First-principles data

formula & space group & case & theory & remark & result \\
\hline
MoS$_{2}$ monolayer & - & one impact of a neutral 25 eV F atom, normal incidence, aim line 1.44 Å off one topmost S and 1.89 Å off a second topmost S, 0 K & r2SCAN molecular dynamics & one trajectory, not a mean & shortest distance reached between the projectile and any molybdenum atom 1.71 angstrom; shortest distance reached between the projectile and any sulfur atom 1.41 angstrom; maximum E$_{recoil}$ over all S atoms of the slab 1.78 eV; maximum E$_{recoil}$ over all Mo atoms of the slab 0.88 eV \\
h-boron nitride & P6$_{3}$/mmc & complex formed by antisite nitrogen on the boron sublattice and antisite boron on the nitrogen sublattice ($\mathrm{N_{B}}$–$\mathrm{B_{N}}$), experimental lattice constants, q = 0 & r²SCAN & such values missed their lab check & N 1s initial-state CLS (binding-energy scale, perfect-crystal reference) of one atom at a distance of 3.2 Å from the defect centre -0.54 eV \\
bare GaN(10$\bar{1}$0) surface & - & ordered monolayer of the phosphonic acid C12H24F3O3P (R-PO(OH)2 → RPO3H* + H*, R = 12,12,12-trifluorododecyl, H* on a surface anion), coverage 3.04 molecules nm⁻², 1 per surface cell & rev-vdW-DF2 & protons moved, so the layer isn't quite the equation's product & number of tail bonds in the gauche conformation 0 per cell; avg. no. of bonds to substrate 2 per molecule; bond length ⟨r(O_mol–Ga_surf)⟩ 1.85 angstrom \\
the second transition state in the aqueous cleavage of the Si-O bond of Si(OH)2F-OSi(OH)3 (a cluster model of SiO2) by HF & - & 1 further explicit water, etchant at 1 mol/L, associative path; at this point: H transfer & B3LYP-D4/C-PCM & - & Si-O bond distance (bond to the leaving group) 1.663 angstrom; imaginary frequency magnitude 258 cm^-1 \\
missing oxygen atom in amorphous In-Ga-Zn oxide with In, Ga and Zn in the atomic ratio 10:1:1 & - & avg. over sites & HSE06 & a learned potential made the glass; not checked against measurements; the RPA puts such levels lower in energy; leaves out sites that trap nothing, so probably too deep for the whole film; some of its traps are shallow in r2SCAN, and may ionise in a larger cell & (+2/0) CTL below the CBM -0.61 eV \\
α-alumina & R$\bar{3}$c & complex formed by hydrogen in an interstitial position and calcium replacing aluminum ($\mathrm{H_{i}}$–$\mathrm{Ca_{Al}}$), charge +2, spin 1, about C1 symmetry, nucleus: O with 4 Al at 1.88 to 2.12 Å and 1 O at 2.14 Å, 7.11 Å from the atom with the most spin & r2SCAN on HSE06 geometries & - & nuclear quadrupole coupling constant of ¹⁷O -7.02 MHz; spin-up minus spin-down electron count in the atom's Voronoi cell 0.418 electrons \\
a-Al$_{2}$O$_{3}$/β-Ga$_{2}$O$_{3}$($\bar{2}$01) & - & added F atom (bonded to 3 Al at 1.77 to 1.95 Å; 0.5 Å into the amorphous Al2O3 from the interface) at an O vacancy with added 2 F (charge 0; 0.9 Å into the amorphous Al2O3 from the interface) in a stack & HSE06 ΔSCF & atoms' shifts narrowly missed their lab check; one small model of the interface; the glass has partly ordered & core-level F 1s binding energy (from the valence band maximum of β-Ga2O3, calibrated to one measured line) 683.75 eV \\
amorphous multicomponent oxide with In, Ga and Zn cations in a mole ratio of 1:1:4 & - & Ga atom (bonded to 4 O at 1.81 to 1.87 Å), quenched structure 5, no defects & LAK on r2SCAN geometries & such values missed their lab check; a learned potential made the glass & NQCC C_Q for Ga-71 17.1 MHz \\
amorphous multicomponent oxide with In, Ga and Zn cations in a mole ratio of 1:3:2 & - & H atom (of a hydroxyl; nearest O at 0.986 and 1.76 Å; its O has In at 2.09 Å (which has 5 O), In at 2.16 Å (6 O)) at interstitial H (charge +1; as a hydroxyl; nearest metals Ga at 2.4 Å, In at 2.5 Å, In at 2.5 Å, Zn at 2.7 Å and Ga at 2.9 Å) & LAK on r2SCAN geometries & such values missed their lab check, which had only other elements; a learned potential made the glass & electric quadrupole coupling constant C_Q of the ²H nucleus 0.223 MHz; η$_{Q}$ 0.12 \\
the reaction Ta((CH3)3CN)(HN(CH3)2)(N(CH3)2)N* → Ta((CH3)3CN)(N(CH3)2)N* + HN(CH3)2* on N-terminated ε-TaN(10-11) & - & - & harmonic transition-state theory on optB88-vdW//rev-vdW-DF2 & the same calculation in rev-vdW-DF2 missed its lab check on barriers & log10(k$_{f}$/s⁻¹) at 200 °C 7.0; log10(k$_{f}$/s⁻¹) at 300 °C 8.5; log10(k$_{f}$/s⁻¹) at 400 °C 9.6; log10 k$_{b}$ (s⁻¹ per site, unit coverages) at 300 °C 0.3 \\
the reaction Rh(Me-amd)(CO)2* → Rh(CH3NC(CH3)NCH2)(CO)2* + H* on Rh(111) precovered with 10.2 Si per nm² & - & 1.57 nm² cell, Me-amd: N,N'-dimethylacetamidinate & RPBE//rev-vdW-DF2 & - & saddle-point energy with respect to the gaseous reactant -0.22 eV \\
threefold As with two Ga and one As neighbour, carrying a dangling bond, near the interface of Al$_{2}$O$_{3}$ on As-terminated GaAs(001) & - & 1.6 Å into the GaAs from interface 2, the lower As-terminated (001) face of GaAs against Al2O3, total charge +1, reaction: As-H + H in a bond of the channel → bare As + H2 & HSE06 + transition-state theory with a kT/h prefactor & one path at one site in one model; a route with other bond changes is lower; the bonds that change differ from those named; an end point may not be fully relaxed; not checked against measurements & log10 of the zero-point-energy-corrected forward reaction frequency in Hz (s⁻¹) at 125 °C -13.0; log10 of the zero-point-energy-corrected forward reaction frequency in Hz (s⁻¹) at 400 °C -2.2; log10 of the backward rate constant in s⁻¹, including ZPE correction, at 125 °C 3.0; log10 of the backward rate constant in s⁻¹, including ZPE correction, at 400 °C 7.3 \\
O diffusion along the Σ7 (321)[-111] symmetric tilt grain boundary in bcc Mo & - & - & GGA-PBEsol & the same calculation in r2SCAN missed its lab check & segregation energy relative to the most stable site in bulk Mo (negative = favourable) -2.36 eV \\
3C-silicon carbide & F$\bar{4}$3m & silver replacing silicon ($\mathrm{Ag_{Si}}$), spin-polarized, total moment 2 μB at charge state +1 and 3 μB at charge state 0 & HSE06 + one-dimensional multiphonon theory & such values missed their lab check badly, and real capture can be far faster & σ$_{p}$(T = 300 K) for direct multiphonon capture of a hole at a defect of charge 0 1.2e-15 cm²; σ$_{p}$(T = 150 K) for direct multiphonon capture of a hole at a defect of charge 0 1.5e-15 cm²; σ$_{p}$(T = 450 K) for direct multiphonon capture of a hole at a defect of charge 0 1.1e-15 cm²; C$_{p}$ (300 K, direct multiphonon capture, defect charge q = 0 before capture) 1.1e-08 cm³/s; E$_{a}$ of the hole-capture cross-section σ$_{p}$(T) around 300 K (initial charge state q = 0) -0.01 eV \\
tungsten carbide (WC) & P$\bar{6}$m2 & tantalum in an interstitial position ($\mathrm{Ta_{i}}$) & r²SCAN & not checked against measurements; it pushes an atom of W off its site & dissolution energy of Ta, referenced to bulk Ta 11.33 eV \\
HfSiO4 & I41/amd & Al on Si's site next to Si on Hf's site, charge 0, spin 1/2, about C1 symmetry & HSE06 & a lower, rearranged state exists & sum of Al atomic spin populations 0.00 electrons; sum of Hf atomic spin populations 0.00 electrons; sum of O atomic spin populations 1.02 electrons; sum of Si atomic spin populations -0.01 electrons \\
zirconium diboride (ZrB$_{2}$) & P6/mmm & vacancy-mediated lithium diffusion, substitutional on the Zr site, paired with a Zr vacancy, chemical potentials limited by the elemental phases or spontaneous vacancy formation, competing compounds neglected & RPBE on r2SCAN geometries & the same calculation in r2SCAN missed its lab check; may not be converged with the cell's size; a lower, disordered structure isn't counted; diffusion in real samples may be far faster & activation energy for diffusion including vacancy formation in the zirconium-rich limit 9.78 eV; activation energy for diffusion including vacancy formation in the boron-rich limit 6.79 eV \\
ScAl & Pm-3m & free-standing 1.91 nm thick (110) film, 8 atomic layers & r²SCAN & this method missed its lab check on elements' work functions & work function Φ 3.61 eV \\
Pt2Si & I4/mmm & free-standing 0.81 nm thick (112) film, 4 atomic layers, 300 K, current along [11-1] & PBEsol + non-self-consistent spin-orbit coupling on rescaled r2SCAN geometries & not checked against measurements & Sharvin conductance per unit width 7.82 G₀/nm; Sharvin conductance per unit cross section G$_{Sh}$/A 0.746 ×10¹⁵ S/m²; bulk-normalized ballistic conductance per area 0.986; conductivity relative to bulk at the same constant relaxation time 0.800 \\
germanium (Ge) & - & nickel substitutional ($\mathrm{Ni_{Ge}}$), global-minimum configuration found for each charge state & DD-r2SCAN & - & lowest of the three principal elastic dipole components, charge -2, Fermi level pinned to the VBM (positive = lattice dilation) -4.6 eV; intermediate principal value of the elastic dipole tensor (positive = expansive) for charge state -2, Fermi level at the VBM -3.8 eV; largest principal value of the elastic dipole tensor in charge state -2 with the Fermi level at the VBM (positive for lattice expansion) 2.8 eV \\
Si$_{0.5}$Ge$_{0.5}$(100)-p(2×2) (clean, asymmetric-dimer model) & - & surface Ge atom (bonded to 2 Ge and Si, and to O and Ru of the adsorbate; 2.7 Å below the adsorbate-free surface's top heavy atom) beside reacted RuO4 (split into ORu (on Ge and Si), 2 × O (on Ge and Si) and O (on Si)), at a coverage of 0.82/nm² & r2SCAN on r2SCAN+rVV10 geometries & one random arrangement of the alloy; other products may be lower & ground-state q$_{Bader}$(Ge) 0.53 e; Bader charge of Ge with the core hole (hole charge included) 0.34 e \\
low-cristobalite SiO$_{2}$(101) carrying 4.9 single silanol (≡Si–OH) sites per nm² & - & etch step (*O)2GeF2 + HF(g) + H2O(g) → (*O)GeF3 + *OH + H2O(g) (HF breaking the Ge-O back bond, with H2O as the proton's relay; once the site has reacted with 1 HF; Ge in place of the reacting Si atom), 1.63 nm² slab model & transition-state theory on r2SCAN+rVV10 & this method missed its lab check on barriers; the products lie above the transition state; the saddle may be that of another motion & log10 of the rate constant in s⁻¹ for reaction from the adsorbed state at 25 °C -2.2; log10 of the rate constant in s⁻¹ for reaction from the adsorbed state at 250 °C 4.3; log10 of the rate constant in s⁻¹ for reaction from the adsorbed state at 600 °C 7.7 \\
CuCl(110) surface & - & ligand transfer Cl* + Zn(C2H5)2 → C2H5* + ZnCl(C2H5), which hands C2H5 to a top Cu atom (originally bonded to 3 Cl), A = 1.60 nm² per surface cell & r2SCAN+rVV10 & this method missed its lab check on barriers; the saddle may be that of another motion; the whole slab distorted, so it may not be the real surface & energy barrier from the adsorbed state 0.59 eV; E$_{TS}$ relative to the separated reactants -0.28 eV; E$_{a}$,rev (from the adsorbed products) 0.13 eV \\
CuAu-ordered GaAlAs2 & P-4m2 & Nb on Ga's site, an ordered alloy, in the growth that favours it most, with chemical potentials relative to the elements of -1.35 eV for Nb and -0.67 eV for Ga & r2SCAN with HSE06 band edges & not checked against measurements & formation energy at the VBM for charge state +2 1.75 eV; formation energy at the VBM for charge state +1 1.84 eV; formation energy at the VBM for charge state 0 2.41 eV; formation energy at the VBM for charge state -2 6.51 eV; formation energy with the Fermi level at midgap 2.41 eV \\